Calculations on As2TeO8 in Cc (wavelength: 266, thickness: 1200, diameter: 40, bias: 3, gap: HSE06, bands: semilocal) with a photodiode's simulation (drift-diffusion, with HSE06's gap and AMSET on r²SCAN's bands) yield a photodiode 3 dB bandwidth of 9.16 GHz, a QE at 266 nm of 100 %, an efficiency-bandwidth product of 9.16 GHz and a saturation photocurrent density of 955.7 A/cm².

Calculations on NaBiO2 in C2/c (wavelength: 430, thickness: 400, diameter: 20, bias: 0.8, gap: HSE06, bands: semilocal) with a photodiode's simulation (drift-diffusion, with HSE06's gap and AMSET on r²SCAN's bands) yield a photodiode 3 dB bandwidth of 12.73 GHz, a QE at 430 nm of 71 %, an efficiency-bandwidth product of 8.99 GHz and a saturation photocurrent density of 4379.2 A/cm².

Calculations on Ca2In2O5 in Cmcm (wavelength: 248, thickness: 2000, diameter: 80, bias: 5, gap: HSE06, bands: semilocal) with a photodiode's simulation (drift-diffusion, with HSE06's gap and AMSET on r²SCAN's bands) yield a photodiode 3 dB bandwidth of 4.76 GHz, a QE at 248 nm of 100 %, an efficiency-bandwidth product of 4.76 GHz and a saturation photocurrent density of 668.5 A/cm².

Calculations on Pd2P3S in C2/c (wavelength: 630, thickness: 600, diameter: 10, bias: 0.5, gap: HSE06, bands: semilocal) with a photodiode's simulation (drift-diffusion, with HSE06's gap and AMSET on r²SCAN's bands) yield a photodiode 3 dB bandwidth of 29.27 GHz, a QE at 630 nm of 100 %, an efficiency-bandwidth product of 29.15 GHz and a saturation photocurrent density of 4811.8 A/cm².

Calculations on MgIn2S4 in Fd-3m (wavelength: 248, thickness: 2000, diameter: 50, bias: 3, gap: HSE06, bands: semilocal) with a photodiode's simulation (drift-diffusion, with HSE06's gap and AMSET on r²SCAN's bands) yield a photodiode 3 dB bandwidth of 3.56 GHz, a QE at 248 nm of 100 %, an efficiency-bandwidth product of 3.56 GHz and a saturation photocurrent density of 199.6 A/cm².

Calculations on ordered Sn0.5Ge0.5S in Pmc2_1 (wavelength: 670, thickness: 2500, diameter: 30, bias: 5, gap: HSE06, bands: semilocal) with a photodiode's simulation (drift-diffusion, with HSE06's gap and AMSET on r²SCAN's bands) yield a photodiode 3 dB bandwidth of 3.33 GHz, a QE at 670 nm of 95 %, an efficiency-bandwidth product of 3.17 GHz and a saturation photocurrent density of 875.5 A/cm².

With a photodiode's simulation (drift-diffusion, with HSE06's gap and carriers and r²SCAN+rVV10's spectrum), we obtain for CdGeAs2 in Pna2_1 (wavelength: 850, thickness: 800, diameter: 10, bias: 2.8, gap: HSE06, bands: hse06) a photodiode 3 dB bandwidth of 93.60 GHz, a QE at 850 nm of 96 %, an efficiency-bandwidth product of 89.50 GHz and a saturation photocurrent density of 32199.8 A/cm².

With a photodiode's simulation (drift-diffusion, with HSE06's gap and AMSET on r²SCAN's bands), we obtain for orthorhombic LaGaO3 in Pnma (wavelength: 193, thickness: 2000, diameter: 80, bias: 5, gap: HSE06, bands: semilocal) a photodiode 3 dB bandwidth of 3.91 GHz, a QE at 193 nm of 100 %, an efficiency-bandwidth product of 3.91 GHz and a saturation photocurrent density of 933.2 A/cm².

Calculations on MoO3 in P2_1 (wavelength: 355, thickness: 2000, diameter: 50, bias: 3, gap: HSE06, bands: semilocal) with a photodiode's simulation (drift-diffusion, with HSE06's gap and AMSET on r²SCAN's bands) (remark: without piezoelectric scattering) yield a photodiode 3 dB bandwidth of 1.62 GHz, an efficiency-bandwidth product of 1.61 GHz and a saturation photocurrent density of 1215.1 A/cm².

With a photodiode's simulation (drift-diffusion, with HSE06's gap and AMSET on r²SCAN's bands), we obtain for W2P4TeSe3 in Pm (wavelength: 630, thickness: 500, diameter: 5, bias: 0, gap: HSE06, bands: semilocal) a photodiode 3 dB bandwidth of 18.00 GHz, a QE at 630 nm of 75 %, an efficiency-bandwidth product of 13.54 GHz and a saturation photocurrent density of 3384.6 A/cm².

With a photodiode's simulation (drift-diffusion, with HSE06's gap and AMSET on r²SCAN's bands), we obtain for Sr2Ca4SnGeS8 in Cm (wavelength: 580, thickness: 500, diameter: 5, bias: 0, gap: HSE06, bands: semilocal) a photodiode 3 dB bandwidth of 26.19 GHz, a QE at 580 nm of 98 %, an efficiency-bandwidth product of 25.54 GHz and a saturation photocurrent density of 5504.4 A/cm².

Calculations on CdGaAsS in R3m (wavelength: 530, thickness: 600, diameter: 10, bias: 0.5, gap: HSE06, bands: semilocal) with a photodiode's simulation (drift-diffusion, with HSE06's gap and AMSET on r²SCAN's bands) yield a photodiode 3 dB bandwidth of 95.09 GHz, a QE at 530 nm of 99 %, an efficiency-bandwidth product of 94.28 GHz and a saturation photocurrent density of 11535.9 A/cm².

Calculations on MgInGaTe2Se2 in C2 (wavelength: 430, thickness: 400, diameter: 20, bias: 0.8, gap: HSE06, bands: semilocal) with a photodiode's simulation (drift-diffusion, with HSE06's gap and AMSET on r²SCAN's bands) yield a photodiode 3 dB bandwidth of 38.96 GHz, a QE at 430 nm of 100 %, an efficiency-bandwidth product of 38.95 GHz and a saturation photocurrent density of 6252.4 A/cm².

With a photodiode's simulation (drift-diffusion, with HSE06's gap and AMSET on r²SCAN's bands), we obtain for HoHCl2 in P63/mmc a photodiode 3 dB bandwidth of 0.76 GHz, an efficiency-bandwidth product of 0.76 GHz, a saturation photocurrent density of 47.2 A/cm² and a QE at 193 nm of 100 %.